Computed values

Calculations on B3-type GaN with cation-site occupancies of 25% Ca and 12.5% Ta (σ = 0, single SQS configuration, Ga₃₀Ca₁₂Ta₆N₄₈) with HSE06 on r2SCAN+rVV10 geometries (remark: this method missed its lab check) yield a theoretical band gap (counting any defect levels) of 2.15 eV. With ωB97M-V//r2SCAN+rVV10, we obtain for the reaction Zr* + 4 F* + THF(g) → Zr vacancy + ZrF4(THF)(g) at a top Zr atom (originally bonded to already come out onto the surface, 6.4 Å from its site, and has 6 F) on fluorinated m-ZrO₂(1̄11) with 18.0 F/nm² (rebuilt surface, 1.33 nm² simulation cell) (remark: not checked against measurements; the surface has many rebuilt forms, and lower ones may exist; the surface is metastable, as it has a lower form) an energy of the overall reaction per atom removed of 1.50 eV. With r2SCAN on r2SCAN+rVV10 geometries, we obtain for a Cl atom (bonded to Ta) of intact adsorbed TaCl5 on amorphous HfO₂ surface with OH at an areal density of 6.7 nm⁻² (coverage = 0.84/nm2) (remark: one small patch, and a learned potential made the glass; a bond of the surface opens) a Cl Bader charge (ground state) of -0.54 e, a Bader charge of Cl with the core hole (hole charge included) of 0.10 e and a Bader electrons gained by the adsorbate upon core-hole creation (overestimates the charge transfer) of 0.14. With DD-PBE0, we obtain for a single H substituting for one O in amorphous In–Ga oxide of composition In:Ga = 3:1 (over 16 sampled electron-trap-capable sites, E_C − E_F = 0 eV) (remark: a learned potential made the glass; not checked against measurements) a share of sites most stable in charge state +1 of 100 %.